| Compound | Case | Method | Remark | Energy relative to the mean of the two neighbouring charge states (positive if this form is never stable) [eV] |
|---|---|---|---|---|
| In-Ga-Zn oxide (amorphous, 1:4:1 metal atomic ratio) | O vacancy (charge +1; the missing O was bonded to 3 Ga and 1 Zn; nearest metals Ga at 1.7 Å, Ga at 2.0 Å, Ga at 2.4 Å, Zn at 2.6 Å and Ga at 3.6 Å) | HSE06 | not checked against measurements; a learned potential made the glass | 0.93 |